Computed values

Crystal; Space group; Functional; Formation energy [eV/atom]
Cu₁₆O₇; I-43m, No. 217; r2SCAN; -0.42
defect chalcopyrite zinc gallium telluride; -; r²SCAN+rVV10; -0.45
WReIrB₆; Ama2, No. 40; r2SCAN; -0.35
Ru2Se3S; R-3; r²SCAN+rVV10; -0.56
KTaO2; P63/mmc; r2SCAN; -2.30
LiSnBi₃; R-3m, No. 166; r²SCAN+rVV10; -0.11
Li₂Cu₇V₃Te₁₂; Cmm2, No. 35; r²SCANh; -0.41
Pt4ZnSi3; Pm; r2SCAN; -0.70
ReB; P6₃/mmc, No. 194; r2SCAN; 0.06
YBiCl6; R3; PBEsol; -1.70
LaAlN₂; Pna2₁, No. 33; r2SCAN; -1.47
Sn2O(PO4)2; Pnma; r2SCAN; -2.08
thorium monotelluride (ThTe); Fm-3m, No. 225; r²SCAN+rVV10; -1.18
TmMg₇Pd₈Sn₈; F-43m, No. 216; r2SCAN; -0.59
Cd₃SiAs₃; P2/c, No. 13; r²SCAN+rVV10; -0.12
Cs₂Ni₂W₃O₁₂; C2/m, No. 12; r²SCAN+U; -1.97